Calculated properties

Compound  Symmetry  experiment  Method  Electronic permittivity by r2SCAN
CaBiO2I  I4mm  -  DFT (r2SCAN)  5.12
Cu2GaAlSe4  I-4  CuAl0.5Ga0.5Se2 (alloy, I-42d): electronic permittivity = 6.48 (single crystal, in the basal plane, from reflectivity at 3000-4000 cm-1, infrared reflectivity)  DFT (r2SCAN)  8.09
tetragonal Ga2CuAgSe4  I-4  -  DFT (r2SCAN)  8.94